First-principles data

compound; space group; system; functional; remark; result
cubic In2O3; -; C-on-O substitution paired with a Zr-on-In substitution; HSE06 hybrid DFT; C_O–Zr_In(+7) may not be converged; net magnetic moment of the defect with charge +7 0 Bohr magnetons
Zr6CuO; P-1; (121) surface, ending in 2 Zr over Zr2CuO; r2SCAN meta-GGA; -; outward relaxation of surface Zr atoms relative to the slab center -0.11 Å